Simulation summary

Crystal & Theory & Remark & Cahill-Pohl minimum thermal conductivity at 300 K [W/(m K)] & Cahill-Pohl minimum thermal conductivity at high temperature [W/(m K)] & Longitudinal speed of sound [km/s] & Transverse speed of sound [km/s] \\
\hline
hafnium yttrium niobium oxide glass (Hf$_{0.6}$Y$_{0.34}$Nb$_{0.06}$O$_{1.86}$) & r2SCAN+rVV10 & a learned potential made the glass & 0.91 & 1.0 & 4.89 & 2.54 \\
a-SiCNH (atomic ratio Si:C:N:H = 29:32:26:13, density 2.337 g/cm³) & r2SCAN+rVV10 & a learned potential made the glass & 1.5 & 2.2 & 9.07 & 5.36 \\
Ga-Sn-O glass (cation ratio Ga:Sn = 89:11) & r2SCAN+rVV10 & a learned potential made the glass & 1.1 & 1.2 & 5.61 & 2.87 \\
amorphous Ge42Te58 & r2SCAN+rVV10 & a learned potential made the glass; its conductivities tend to be high & 0.30 & 0.30 & 2.53 & 1.43 \\